Computed values

Formula & Space group & Case & Theory & Result \\
\hline
Ca2CdP2 & Cmc21 & at 300 K & r2SCAN & lattice thermal conductivity (kL) 2.7 W/(m K); isotopically pure lattice thermal conductivity 2.7 W/(m K); κL at 100 nm grain size 1.7 W/(m K); lattice thermal diffusivity 1.6 mm²/s; ρc_v 1.62 MJ/(m³ K); mode-heat-capacity-weighted average anharmonic linewidth as a percentage of frequency 2.1 \\
AgC₂O₂ & P2₁/c, No. 14 & - & r²SCAN and r²SCAN+rVV10 & optical permittivity ε_opt 4.25; lattice contribution to the permittivity ε_latt 5.36; refractive index n 2.06; optical birefringence 0.354; sub-bandgap reflectance 0.120; electronic dipole polarizability 7.32 Å³ per formula unit \\
BiSbTe3 & P2/m & electrons & HSE06 with spin–orbit coupling & S at carrier concentration 1e+18 cm⁻³ and T = 300 K -112 μV K⁻¹; S at carrier concentration 1e+19 cm⁻³ and T = 300 K -180 μV K⁻¹; S at carrier concentration 1e+20 cm⁻³ and T = 300 K -45 μV K⁻¹ \\
magnesium molybdate & I4₁/amd, No. 141 & conduction-band electrons & r²SCAN with spin–orbit coupling & S at carrier concentration 1e+18 cm⁻³ and T = 300 K -564 μV K⁻¹; S at carrier concentration 1e+19 cm⁻³ and T = 300 K -367 μV K⁻¹; S at carrier concentration 1e+20 cm⁻³ and T = 300 K -183 μV K⁻¹; S at carrier concentration 1e+21 cm⁻³ and T = 300 K -86 μV K⁻¹ \\